DFT results

r²SCAN gives cleavage through a sheet of interstitial He in the (111) plane of Si (Fd-3m) (1.95 He per nm² or 1 per 4 primitive cells of the plane, neutral cell, cut between atomic planes 2.36 Å apart) (remark: on a k-mesh that may miss the band edges) a theoretical band gap (rigidly separated, far apart) of 0.60 eV.